Calculated properties

Within r2SCAN, the point defect As<sub>Se</sub> in Mg<sub>6</sub>S<sub>5</sub>Se (C2/m) (1 out of 6) is found to have a total magnetization of the cell of 1 μ_B and a maximum site-projected spin moment of 0.425 μ_B.
Within PBEsol, the point defect In<sub>Ge</sub> in RbGeFBr<sub>2</sub> (P2<sub>1</sub>/m) (1 out of 6) is found to have a calculated maximum gap around the Fermi energy of 1.520 eV and a calculated energy of the lowest unoccupied state relative to the highest occupied state of 0.486 eV.